{"formula": "DyRu₂SiC", "sg": "Cmcm, no. 63", "xc": "r²SCAN", "Ru-site Vzz [×10²¹ V/m²]": -8.37, "quadrupole asymmetry parameter for ruthenium": 0.50, "unsigned quadrupole coupling constant (QCC) of Ru [MHz]": 93.1, "highest Ru NQR frequency [MHz]": 26.8, "Si-site Vzz [×10²¹ V/m²]": 1.84, "quadrupole asymmetry parameter for silicon": 0.33}
{"formula": "Ba6Y2Al4O15", "sg": "P2/c", "xc": "r²SCAN", "effective mass of electrons [m_0]": 0.68}
{"formula": "Y7Pt2Se2", "sg": "Imm2", "xc": "r²SCAN", "mean ε2 over 800–2500 nm (interband only, no Drude term)": 25}
{"formula": "Ba4Pd3In", "sg": "Pmm2", "xc": "r²SCAN", "In-site Vzz [×10²¹ V/m²]": 12.1, "quadrupole asymmetry parameter for indium": 0.16, "unsigned quadrupole coupling constant (QCC) of In [MHz]": 226, "highest In NQR frequency [MHz]": 37.6}
{"formula": "A15 iron", "sg": "Pm-3n, no. 223", "xc": "r²SCAN", "incompressibility [GPa]": 167, "measured": "Fe (Im-3m): bulk modulus 167 GPa (298 K)"}
{"formula": "CaInMoF₆", "sg": "P-31c, no. 163", "xc": "r2SCAN+U", "incompressibility [GPa]": 29}
{"formula": "FePt₂", "sg": "P-62m, no. 189", "xc": "r²SCAN", "remark": "metallic, and in good metals electrons carry most of the heat", "Pugh's ratio B/G": 2.86, "longitudinal sound velocity [km/s]": 4.46, "transverse elastic wave velocity vt [km/s]": 2.18, "mean sound velocity vm [km/s]": 2.45, "characteristic Debye temperature Θ [K]": 299, "minimal lattice thermal conductivity (k_min) [W/(m·K)]": 0.83}
{"formula": "CuNiF6", "sg": "R-3", "xc": "r2SCAN+U", "average Bader volume of Cu [Å^3]": 6.9, "average Bader volume of Ni [Å^3]": 7.0, "average Bader volume of F [Å^3]": 12.7}